Crystal, Method, Log10 of the contact resistivity in Ω cm²
"B for Si in plane 1 (site 1, with 1 Ti and 4 Si as neighbours) at a contact of amorphous Ti0.50Si0.50 on Si, sample 10", a tunnelling model on HSE06 + SOC, -8.38